| crystal | symmetry | system | functional | remark | surface energy σ [J/m²] |
|---|---|---|---|---|---|
| Ga₃NP₂(010) slab | Imm2 | 5.5 Å film | PBEsol+D3(BJ) | doubtful: it includes the strain energy of another functional's geometry | 1.4 |
| Ru3Pt5 | P4/mmm | (110) surface, 9.6 Å film | DFT (PBEsol) | - | 2.7 |
| tantalum niobium carbide (TaNbC) | P3m1 | (112̄0) slab, 6.2 Å film | SevenNet-0 (machine-learned potential) | - | 3.0 |
| niobium gold carbide (Nb₂AuC) | R3m | (112̄0) slab, 9.4 Å film | PET-OMat-S (machine-learned potential) | - | 2.1 |
| Ag-Cu-In compound Ag₂Cu₂In | R3̄m | (101̄1) slab, 10.0 Å film | DFT-LDA | doubtful: it includes the strain energy of another functional's geometry | 0.8 |
| sodium lithium hafnium oxide (Na₂Li₂HfO₄) | C2/m | (001) slab, 6.1 Å film | r2SCAN meta-GGA | - | 0.5 |
| ScCuSSe(001) slab | C2/m | 11.7 Å film | DFT-LDA | doubtful: it includes the strain energy of another functional's geometry | 0.4 |
| Ca-Pd-Cu compound Ca₂Pd₂Cu | Immm | (100) slab, 8.5 Å film | HISS | doubtful: it includes the strain energy of another functional's geometry | 0.9 |
| Nb-W-Mo compound NbW₄Mo | C2/m | (100) slab, 7.8 Å film | SG4 | doubtful: it includes the strain energy of another functional's geometry | 3.9 |
| La2ZnTiO6 | P21/c | (010) surface, 8.4 Å film | BEEF-vdW | doubtful: it includes the strain energy of another functional's geometry | 1.0 |
| palladium bismuth telluride (Pd₇BiTe₂) | I4/mmm | (100) slab, 4.3 Å film | r2SCAN meta-GGA | - | 0.8 |
| CaSnTeO₆(112̄0) slab | P312 | 10.6 Å film | MACE-MPA-0+D3(BJ) (machine-learned potential) | - | 1.5 |
| W-Mo-Cr compound W₂Mo₈Cr | C2/m | (001) slab, 13.4 Å film | MACE-MPA-0 (machine-learned potential) | - | 3.5 |
| Cr-Ir compound CrIr | P4/mmm | (101) slab, 8.6 Å film | vdW-DF | doubtful: it includes the strain energy of another functional's geometry | 2.4 |
| Mg-Au-Ag compound Mg₂AuAg | Fm3̄m | (110) slab, 11.5 Å film | DFT (PBEsol) | - | 1.0 |
| lanthanum scandium selenide (LaScSe₂) | R3̄m | (112̄0) slab, 7.9 Å film | r2SCAN+D3(BJ)+SOC | doubtful: it includes the strain energy of another functional's geometry | 1.1 |
| sodium gold oxide (Na₃AuO₂) | P4₂/mnm | (100) slab, 9.7 Å film | DFT (PBEsol) | - | 0.5 |
| Ru-Rh compound Ru₅Rh | R32 | (101̄0) slab, 8.1 Å film | HISS | doubtful: it includes the strain energy of another functional's geometry | 3.7 |
| rubidium lithium arsenide (Rb₂LiAs) | Cmcm | (010) slab, 8.2 Å film | DFT (PBEsol) | - | 0.4 |
| NiTi | P21/m | (001) surface, 4.6 Å film | DFT (PBEsol) | - | 2.0 |
| magnesium cadmium mercury telluride (MgCd₂HgTe₄) | P3m1 | (112̄0) slab, 6.9 Å film | r2SCAN meta-GGA | - | 0.2 |
| WMoGe₂Si₂(110) slab | P4/mmm | 6.9 Å film | HSE06 hybrid DFT | doubtful: it includes the strain energy of another functional's geometry | 2.3 |
| Y-Pd-Ag compound Y₃PdAg₂ | P4/mmm | (110) slab, 5.0 Å film | r2SCAN meta-GGA | - | 1.0 |
| VPd2Ag | P4/mmm | (110) surface, 9.8 Å film | DFT (PBEsol) | - | 1.8 |
| In2Ga3N3As2 | Cm | (010) surface, 5.4 Å film | HISS | doubtful: it includes the strain energy of another functional's geometry | 0.8 |
| Li2CdGeS4 | Pmn21 | (110) surface, 10.2 Å film | HSE06 hybrid DFT | - | 0.3 |
| Cs2SeCl6 | Fm-3m | (110) surface, 14.5 Å film | PET-OMat-S (machine-learned potential) | - | 0.1 |
| Ba-Pd-Ga compound BaPd₂Ga | P6₃/mmc | (112̄0) slab, 8.8 Å film | DFT-LDA | doubtful: it includes the strain energy of another functional's geometry | 1.1 |
| tungsten cobalt germanide (WCoGe) | P6̄2m | (101̄0) slab, 15.6 Å film | HSE06 hybrid DFT | doubtful: it includes the strain energy of another functional's geometry | 2.1 |
| ZnAlSbTe | R3m | (11-20) surface, 4.3 Å film | HSE12 | doubtful: it includes the strain energy of another functional's geometry | 0.4 |
| barium zinc aluminum germanide (BaZn₂AlGe) | I4mm | (100) slab, 11.1 Å film | HSE06 hybrid DFT | doubtful: it includes the strain energy of another functional's geometry | 0.8 |
| Ba2Zn | I4/mcm | (101) surface, 13.7 Å film | HSE06 hybrid DFT | doubtful: it includes the strain energy of another functional's geometry | 0.4 |